First-principles data

When Ni2 Te3 Zr1 (space group P2_1/m, monoclinic) is calculated with r²SCAN+rVV10 (remark: the crystal is unstable), the exothermicity of reaction with solid S is 1.65 eV per S atom.
We ran r2SCAN on orthorhombic cobalt ditelluride (space group Pnnm, orthorhombic) and found that its exothermicity of reaction with solid S is 0.57 eV per S atom and its mass of S taken up in step 1 relative to initial sample mass is 13.6 %.
We ran r2SCAN on Au1 Fe1 Pd2 (space group I4/mmm, tetragonal) (remark: the crystal is unstable) and found that its exothermicity of reaction with solid S is 0.94 eV per S atom.
When antiperovskite Fe3PtN is calculated with r2SCAN, the exothermicity of reaction with solid S is 0.98 eV per S atom and the mass of S taken up in step 1 relative to initial sample mass is 8.5 %.
When Fe3Pt8Al (space group P2/m) is calculated with r2SCAN, the exothermicity of reaction with solid S is 0.83 eV per S atom and the mass of S taken up in step 1 relative to initial sample mass is 5.5 %.
We ran r2SCAN on B20 cobalt monogermanide (space group P2_13, cubic) (remark: the crystal is unstable) and found that its exothermicity of reaction with solid S is 1.06 eV per S atom.
When Al1 Fe2 Pt5 (space group Cmmm, orthorhombic) is calculated with r2SCAN (remark: the crystal is unstable), the exothermicity of reaction with solid S is 0.94 eV per S atom.
When copper iron diselenide (space group I-42d, tetragonal) is calculated with r2SCAN (remark: the crystal is unstable), the exothermicity of reaction with solid S is 0.36 eV per S atom.